DFT results

ordered NiZr0.5Ti0.5 (space group Pm) ((3+3) SL) was studied in DFT-PBEsol, where its density of states within about 0.4 eV of the Fermi level equals 0.866 states/eV per atom.

TiVN2 (space group R-3m) ((1+1) SL) was studied in LAK, where its density of states within about 0.4 eV of the Fermi level equals 0.589 states/eV per atom.

omega-phase titanium was studied in r²SCAN-L, where its density of states within about 0.4 eV of the Fermi level equals 1.127 states/eV per atom.

PdAuSn8 (space group C222) (1 + 1 superlattice) was studied in vdW-DF-cx, where its density of states within about 0.4 eV of the Fermi level equals 0.408 states/eV per atom.

Within rSCAN, PdCuTe4 (space group P2/m) is found to have a density of states within about 0.4 eV of the Fermi level of 0.502 states/eV per atom.

Nb2Pd3Pt3 (space group Pmmn) ((2+2) SL) was studied in BEEF-vdW, where its density of states within about 0.4 eV of the Fermi level equals 0.541 states/eV per atom.

Within rVV10, CoPt3 (space group Pm-3m) is found to have a density of states within about 0.4 eV of the Fermi level of 1.328 states/eV per atom, a spin polarisation near the Fermi level of -40.28 %, a largest spin moment on one atom of 2.021 μB, a magnetocrystalline anisotropy (positive for an easy axis) of 0.000 meV/atom, a magnetocrystalline anisotropy per volume (positive for an easy axis) of 0.000 MJ/m³ and an orbital moment of the most magnetic element of 0.074 μB. Experimentally, it has an ordered moment of 1.64 μB (Cu3Au type, for Co, atomically ordered). Experimentally, Co0.25Pt0.75 (alloy, disordered fcc, Fm-3m) has a magnetic anisotropy constant of 0.25 MJ/m³ (perpendicular anisotropy energy, (111)-textured 200 Å-class film grown at 200 °C on Pt underlayer).

Zr2Mn2GaGeC2 (space group P3m1) ((2+2) SL) was studied in DFT-PBEsol, where its density of states within about 0.4 eV of the Fermi level equals 0.548 states/eV per atom, its spin polarisation near the Fermi level equals -20.22 % and its largest spin moment on one atom equals 1.406 μB.

Within BLYP, LaCuAuGe2 (space group I-4m2) is found to have a density of states within about 0.4 eV of the Fermi level of 0.275 states/eV per atom.

Mg4Ru2CuAg (space group P4/mmm) ((2+2) SL) was studied in rev-vdW-DF2, where its density of states within about 0.4 eV of the Fermi level equals 0.508 states/eV per atom.

Sc2ZrO (space group P63/mmc) was studied in TM, where its density of states within about 0.4 eV of the Fermi level equals 0.919 states/eV per atom.

Within DFT-PBEsol, PtSiGe (space group P4/mmm) ((2+2) SL) is found to have a density of states within about 0.4 eV of the Fermi level of 0.360 states/eV per atom.

triiron aluminide (space group Pm-3n) was studied in optPBE-vdW, where its density of states within about 0.4 eV of the Fermi level equals 0.751 states/eV per atom, its spin polarisation near the Fermi level equals -12.74 %, its largest spin moment on one atom equals 2.196 μB, its magnetocrystalline anisotropy (positive for an easy axis) equals 0.000 meV/atom, its magnetocrystalline anisotropy per volume (positive for an easy axis) equals 0.000 MJ/m³ and its orbital moment of the most magnetic element equals 0.057 μB. When Fe3Al (bcc, CsCl superlattice) is measured, the ordered moment is 1.46 μB (for Fe, Fe I site). When Fe3Al (phase not stated) is measured, the magnetic anisotropy constant is 0.004 MJ/m³ (quenched, disordered, 13.9 wt% Al).

Within DFT (LDA), ordered TiTe0.25S0.25Se1.5 (space group Pm) is found to have a density of states within about 0.4 eV of the Fermi level of 0.421 states/eV per atom.

Within DFT (LDA), Nb3Te (space group Pm-3n) is found to have a density of states within about 0.4 eV of the Fermi level of 0.538 states/eV per atom.

CoNi4Ir7 (space group Cmmm) was studied in DFT-PBEsol, where its density of states within about 0.4 eV of the Fermi level equals 1.348 states/eV per atom.

HfNiGe (space group P-6m2) was studied in DFT (LDA), where its density of states within about 0.4 eV of the Fermi level equals 0.480 states/eV per atom.

Within DFT-PBEsol, Ti4CO2N (space group P4/mmm) ((1+1) SL) is found to have a density of states within about 0.4 eV of the Fermi level of 0.497 states/eV per atom.

Within DFT (LDA), NbCo4Cu (space group F-43m) is found to have a density of states within about 0.4 eV of the Fermi level of 1.327 states/eV per atom, a spin polarisation near the Fermi level of -43.57 % and a largest spin moment on one atom of 0.747 μB.

Ga2SbAs (space group P3m1) (1 + 1 superlattice) was studied in LAK, where its density of states within about 0.4 eV of the Fermi level equals 0.026 states/eV per atom.

Within mBEEF, MnV2Mo (space group Immm) is found to have a density of states within about 0.4 eV of the Fermi level of 0.674 states/eV per atom.

Within DFT (LDA), BiInAsP (space group R3m) ((1+1) SL) is found to have a density of states within about 0.4 eV of the Fermi level of 0.431 states/eV per atom.

Within DFT-HSE06, aluminum monotelluride (space group Fm-3m) is found to have a density of states within about 0.4 eV of the Fermi level of 0.388 states/eV per atom.

Within DFT-PBEsol, KEuO2 (space group R-3m) is found to have a density of states within about 0.4 eV of the Fermi level of 1.071 states/eV per atom, a spin polarisation near the Fermi level of 100 % and a largest spin moment on one atom of 6.049 μB.